{"compound": "tetragonal CrPt2Pd intermetallic", "space_group": "P4/mmm, tetragonal", "system": "Ni_Cr, 1/8 substitution", "method": "r²SCAN", "substitution energy [eV]": 1.12}